Simulation summary

•N=Si2 center near the Si3N4 interface with polar GaN surfaces, 2.4 Å into the amorphous Si3N4 from interface 2, the N face, (000-1), of GaN against Si3N4, total charge 0, reaction: N-H + H′2 → N-H′ + HH′ / r2SCAN+rVV10 (remark: one path at one site in one model; an end point may not be fully relaxed; not checked against measurements) / energy of the final state relative to the neutral passivated site alone and H2 in the gas: 0.26 eV